Simulation summary

With r2SCAN+D3(BJ), we obtain for the neutral silicon vacancy (VSi) (next to 3 Ge, 2 Si and 5 W) in orthorhombic ordered WGe₀.₅Si₁.₅ [Amm2, No. 38] (36-atom simulation cell) a DOS within ~0.4 eV of EF of 0.281 states/eV per atom.

With GFN1-xTB (tight binding), we obtain for the neutral selenium vacancy (VSe) in hexagonal MoNbS₂Se₂ [P6̄m2, No. 187] (24-atom simulation cell) a DOS within ~0.4 eV of EF of 0.617 states/eV per atom.

With r²SCAN, we obtain for an indium-for-mercury substitution (InHg) in orthorhombic HgCa [Cmmm, No. 65] (+1% (110) epitaxial strain, dopant fraction 1/16) (remark: doubtful) a DOS within ~0.4 eV of EF of 0.558 states/eV per atom.

With LDA, we obtain for the neutral titanium vacancy (VTi) (site 2 of 2) in orthorhombic ordered Zr₀.₅Ti₀.₅N [Cmmm, No. 65] (32-atom simulation cell) a DOS within ~0.4 eV of EF of 0.357 states/eV per atom.

With PBE+D3(BJ), we obtain for monoclinic MoW₂TiSe₄Te₃S [Pm, No. 6] a DOS within ~0.4 eV of EF of 0.334 states/eV per atom.

With optB88-vdW, we obtain for a nickel-for-gold substitution (NiAu) (next to 12 Au) in cubic Au₇Cu [Fm3̄m, No. 225] (14.3% Ni substitution) a DOS within ~0.4 eV of EF of 0.479 states/eV per atom.

Calculations on monoclinic NiCo₂RuSi₈ [Cm, No. 8] with r²SCAN yield a DOS within ~0.4 eV of EF of 0.319 states/eV per atom.

Calculations on orthorhombic Co2C [Pnnm] (under +3.6% of biaxial strain in the (001) plane) with GGA-PBE (remark: doubtful) yield a DOS within ~0.4 eV of EF of 1.059 states/eV per atom.

Calculations on hexagonal RuMoN₂ [P6₃/mmc, No. 194] with GGA-PBE yield a DOS within ~0.4 eV of EF of 0.756 states/eV per atom.

With GGA-PBE, we obtain for a tungsten-for-titanium substitution (WTi) (next to 6 Se) in trigonal ordered TiS₀.₅Se₁.₅ [P3m1, No. 156] (1 out of 8) a DOS within ~0.4 eV of EF of 0.523 states/eV per atom.

With GGA-PBE, we obtain for RuAl [R-3m] a DOS within ~0.4 eV of EF of 0.755 states/eV per atom, a directionally averaged bare plasma frequency of 7.604 eV, an ab-plane unscreened plasma frequency of 7.604 eV, an intraband plasma energy for polarisation parallel to the c axis of 7.603 eV, a ρ0λ averaged over transport directions of 5.754 10⁻¹⁶ Ω m² and an ab-plane ρ × λ of 5.751 10⁻¹⁶ Ω m².

Calculations on a neutral Mo-on-W antisite (site 1 of 2) in WMoN2 [P3m1] (under -2% of biaxial strain in the (0001) plane, 32-atom cell) with GGA-PBE yield a DOS within ~0.4 eV of EF of 0.388 states/eV per atom.

With GGA-PBEsol, we obtain for Pt3PdSi4 [Pm] a DOS within ~0.4 eV of EF of 0.259 states/eV per atom.

With GGA-PBE, we obtain for TaWS2Se2 [P3m1] a DOS within ~0.4 eV of EF of 0.352 states/eV per atom.

With r²SCAN, we obtain for a silicon-for-arsenic substitution (SiAs) in ThCr2Si2-type Rh₂BaAs₂ [I4/mmm, No. 139] (1 out of 10) a DOS within ~0.4 eV of EF of 0.624 states/eV per atom.

Calculations on trigonal Cu₂AgCo [P3m1, No. 156] with LDA yield a DOS within ~0.4 eV of EF of 0.764 states/eV per atom, a spin polarization around the Fermi energy of -56.85 % and a maximum local spin moment of 1.654 μB.

With LDA, we obtain for monoclinic Pd₃Pt₂ [C2/m, No. 12] a DOS within ~0.4 eV of EF of 1.590 states/eV per atom.

With revTPSS, we obtain for hexagonal Al₅Mo [P6₃22, No. 182] a DOS within ~0.4 eV of EF of 0.199 states/eV per atom.

Calculations on monoclinic PdCo₄Fe [Cm, No. 8] with GGA-PBEsol (remark: doubtful) yield a DOS within ~0.4 eV of EF of 1.007 states/eV per atom.

Calculations on a cobalt-for-iron substitution (CoFe) in tetragonal Ni₂Fe [I4/mmm, No. 139] (11.1% Co substitution) with GGA-PBE yield a DOS within ~0.4 eV of EF of 0.936 states/eV per atom, a spin polarization around the Fermi energy of -50.93 %, a net spin magnetisation per cell of 33.65 μB and a maximum local spin moment of 2.690 μB.

With optB88-vdW, we obtain for neutral antisite selenium on the palladium sublattice (SePd) in trigonal PdSe [P3̄m1, No. 164] (36-atom simulation cell) a DOS within ~0.4 eV of EF of 0.551 states/eV per atom.

With r²SCAN, we obtain for Zr substituting for Nb in ScTaNb2Re2 [Imm2] (12.5% Zr) a DOS within ~0.4 eV of EF of 0.497 states/eV per atom.

Calculations on the neutral hydrogen vacancy (VH) in cubic TiH [Fm3̄m, No. 225] (54-atom simulation cell) with r²SCAN yield a DOS within ~0.4 eV of EF of 0.762 states/eV per atom.

Calculations on trigonal ordered Sn₀.₅Ge₀.₅ [P3m1, No. 156] with RPBE yield a DOS within ~0.4 eV of EF of 0.120 states/eV per atom.

With GGA-PBE, we obtain for a nitrogen-for-carbon substitution (NC) (next to 3 Hf and 3 Nb) in trigonal NbHfTiC₃ [P3m1, No. 156] (16.7% N substitution) a DOS within ~0.4 eV of EF of 0.273 states/eV per atom.

With r²SCAN, we obtain for orthorhombic Mo₅Ta [Cmmm, No. 65] a DOS within ~0.4 eV of EF of 0.501 states/eV per atom.

With r²SCAN, we obtain for a neutral Ti vacancy (site 2 of 3) in Ti4Ge3Si5 [C2] (36-atom cell) a DOS within ~0.4 eV of EF of 0.387 states/eV per atom.

Calculations on orthorhombic NbHfC₂ [Pmmm, No. 47] (+0.8% biaxial strain in the (100) plane ({110} of the parent cubic lattice)) with r²SCAN yield a DOS within ~0.4 eV of EF of 0.263 states/eV per atom.

With GGA-PBEsol, we obtain for cubic Ag₃Co [Pm3̄m, No. 221] (remark: doubtful) a DOS within ~0.4 eV of EF of 1.176 states/eV per atom and a spin polarization around the Fermi energy of -77.14 %.

Calculations on Se substituting for Te (3-fold site) in Al2Bi2Te3 [R-3m] (1 in 12) with LDA yield a DOS within ~0.4 eV of EF of 0.268 states/eV per atom.

With GGA-PBEsol, we obtain for Si substituting for Al in Ag2Cu2Al [R3m] (14.3% Si) a DOS within ~0.4 eV of EF of 0.297 states/eV per atom.

With GGA-PBEsol, we obtain for a magnesium-for-zinc substitution (MgZn) (site 3 of 3) in monoclinic Zn₃CoO₄ [Pm, No. 6] (1 out of 12) (remark: doubtful) a DOS within ~0.4 eV of EF of 0.152 states/eV per atom.